| compound | symmetry | case | functional | remark | S$_{HR}$ in charge state 0, from the geometry of charge state -1 | effective harmonic phonon energy of the q = 0 potential energy curve in the 0/-1 configuration coordinate diagram [meV] | effective harmonic phonon energy of the q = -1 potential energy curve in the 0/-1 configuration coordinate diagram [meV] | emission FWHM at 0 K for hole capture in charge state -1 [eV] |
|---|---|---|---|---|---|---|---|---|
| alpha-quartz SiO2 | P3221 | Ge on Si's site, net spin 0 μB at charge 0 and 1 μB at charge -1 | HISS | the same atoms are lower as another defect; one vibration describes it poorly; such values missed their lab check | 98 | 28 | 33 | 0.75 |